Calculated properties

PET-OMAD-S (machine-learned potential) run on CdPbAs2 (Aem2) finished: shear modulus (Hill average) = 16.70 GPa, Young's modulus (Hill average) = 44.58 GPa, Poisson's ratio (Hill average) = 0.335, longitudinal speed of sound in a polycrystal = 3.192 km/s, transverse speed of sound in a polycrystal = 1.591 km/s, elastic Debye temperature = 171.9 K
CHGNet 0.3.0 (machine-learned potential) run on Ca2AuAs (Fm-3m) finished: volume = 24 Å³/atom
PBE0@PBE run on La3AlO6 (No. 6) finished: theoretical band gap = 5.4 eV
LDA run on HfCl4 (No. 13), +1.5% biaxial strain in the (001) plane, other dimensions held finished: theoretical smallest direct gap = 3.854 eV
PBE+D3(BJ) run on Sn2S3Se (No. 8), +1.5% biaxial strain in the (100) plane, other dimensions held finished: energy relative to the unstrained cell = 4.748 meV/atom, mean in-plane stress, positive in tension = 2.099 GPa
r²SCAN run on Al3BN4 (P-43m), +2.4% biaxial strain in the (001) plane finished: volume = 9 Å³/atom
GGA-PBEsol run on ZrNi4Zn (F-43m), -1.6% uniaxial strain along [001] finished: density of states within about 0.2 eV of the Fermi level = 0.613 states/eV per atom, energy relative to the unstrained cell = 1.844 meV/atom, uniaxial stress, positive in tension = -2.651 GPa
PET-OMat-S (machine-learned potential) run on BeO (No. 216), -0.8% biaxial strain in the (111) plane finished: energy relative to the unstrained cell = 1.377 meV/atom, mean in-plane stress, positive in tension = -4.081 GPa